Computed values

borosilicate glass (BSG) with 4 B atoms per 15 Si atoms (Si₃₀B₈O₇₂ cell), one HF molecule, at one cell's bottleneck, in a ring of 8 Si and 8 O atoms, centred 1.85 Å from the nearest atom of the undisturbed glass, closest contact H to O 1.63 Å | transition-state theory on r²SCAN+rVV10 (remark: not checked against measurements; the glass is a bond-switching model; uncertain by an order of magnitude or more; a real film may be far more permeable) | common logarithm of that cell's permeation coefficient in mol/(m s Pa) for a dilute gas at 200 °C: -15.2 | common logarithm of that cell's permeation coefficient in mol/(m s Pa) for a dilute gas at 400 °C: -15.2 | common logarithm of that cell's permeation coefficient in mol/(m s Pa) for a dilute gas at 900 °C: -15.0
hydroxylated (0001) surface of α-Al₂O₃ with a bridging OH density of 15.3 nm⁻², Si atom (in a molecule with no bond to the surface; bonded to O and 3 C) of intact adsorbed SiMe3(OMe), coverage 0.73 per nm² | HSE06 ΔSCF on r²SCAN+rVV10 geometries (remark: its lab check passed, but had no case like this) | Si 2p3/2 binding energy (referenced to the vacuum level of the adsorbate-free surface, calibrated to one measured line): 105.79 eV
HfZrO4 in Pc, F on O's site next to interstitial H, on the O site with 1 Hf + 2 Zr neighbours at a mean 2.11 Å, net spin 1 μB at charge -1 and 0 μB at charge -2 | HSE (remark: one charge is never the lowest (negative U); one vibration describes it poorly; the host also self-traps holes; from an extrapolated curve; such barriers missed their lab check, and real ones can be far lower) | Marcus barrier for hole capture in charge state -2: 1.53 eV
clean (100) surface of copper, band of the antisymmetric C-H stretch of CH3 bonded to N (2 modes per cell) at the reacting site after the step SiMe3(NMe2) → SiMe3* + NMe2*, 1.0 nm² cell | r²SCAN+rVV10 (remark: the product may have lower forms) | mean length of the bonds involved in the stretch: 1.101 Å | axial component of the bond's Cartesian interatomic force constant: 27.5 eV/Å²